First-principles data

compound  space group  case  theory  result  experiment
Sr3Fe2B4C4AsP  Pcca, #54  -  r²SCAN  formation enthalpy -0.50 eV/atom  -
Li15Mn4O(PO4)3P4  P2  (001) surface  r²SCAN  VBM depth below vacuum 4.04 eV  -
barium iron titanium oxide BaFe2TiO6  C2, #5  -  r2SCAN+U  total magnetic moment per atom 0.00 μB/atom  -
scandium vanadium oxide ScV2O6  Cm, #8  -  r2SCAN+U+rVV10  formation enthalpy -2.78 eV/atom  -
lithium vanadium oxide LiV2O4  Fd-3m, #227  -  r²SCAN  largest atomic magnetic moment 1.17 Bohr magnetons; J_s 0.51 T; modulus of the electron spin polarization P(E_F) 99 %; lowest energy among non-FM spin configurations, referenced to FM 8 meV per magnetic atom  -
intermetallic Ag2IrGa  P4mm, #99  -  r²SCAN  formation enthalpy -0.20 eV/atom  -
calcium titanium niobium nitride CaTiNb2N5  P2_1/m, #11  -  r²SCAN  total magnetic moment per atom 0.00 μB/atom  -
Mg3O2Se  P4/mmm, #123  -  r2SCAN+rVV10  formation enthalpy -2.45 eV/atom  -
MnCoB  Pnma  (112) surface  r²SCAN  work function 4.63 eV  -
Ti3NbGe2  P63/mcm  -  r²SCAN  volume per atom 16.2 Å³ per atom  -
zirconium boride Zr7B3  P2_1/m, #11  -  r²SCAN  ρ_calc 6.35 g/cm3; energy relative to competing phases 41 meV/atom; atomization energy per atom 6.28 eV/atom; electronic density of states at the Fermi level N(E_F) 0.47 per eV per atom  -
zirconium oxide (ZrO2)  C2/m, #12  -  r²SCAN  K_0 99 GPa  ZrO2 (phase not stated): bulk modulus = 212 GPa
MoGaB  Cmcm  -  r²SCAN  K_0 226 GPa  -
TiVO4  C2/m  -  r2SCAN+U  volume per atom 10.2 Å³ per atom  -
yttrium aluminum selenide YAl3Se6  P-1, #2  -  r2SCAN+rVV10  ρ_calc 4.25 g/cm3; energy relative to competing phases 25 meV/atom; atomization energy per atom 4.45 eV/atom  -
calcium silver tantalum oxide Ca2AgTaO6  P2_1/m, #11  -  r²SCAN  ρ_calc 5.99 g/cm3; energy relative to competing phases 62 meV/atom; atomization energy per atom 5.68 eV/atom  -
Mn4AsPo2  I4/mmm  (001) surface, no spin  r²SCAN  surface formation energy 0.05 J m⁻²  -
CdOI2  P-1, #2  spin polarisation off  r2SCAN+rVV10  ρ_calc 5.19 g/cm3; atomization energy per atom 2.41 eV/atom  -
TlGaSe2  I-4m2  -  r2SCAN+rVV10  first-step gravimetric O2 capacity 5.6 %  -
Ga2Mo4O9  P-3c1  -  r2SCAN+U  calculated smallest valence-to-conduction band separation at the same k-point 3.49 eV  -
palladium arsenide Pd5As3  Pm, #6  -  r2SCAN+rVV10  ρ_calc 9.95 g/cm3; energy relative to competing phases 58 meV/atom; atomization energy per atom 4.25 eV/atom; electronic density of states at the Fermi level N(E_F) 0.33 per eV per atom  -
Na7VO6  Pna21  (010) surface  r²SCAN  surface formation energy 0.44 J m⁻²  -
strontium zinc oxide Sr4ZnO5  C2/m, #12  -  r²SCAN  total magnetic moment per atom 0.00 μB/atom  -
Ca2NI  R-3m, #166  -  the RPA on formation and cohesion (on r2SCAN's orbitals)  formation energy E_f at the RPA level -1.32 eV/atom; RPA cohesive energy 3.59 eV/atom  -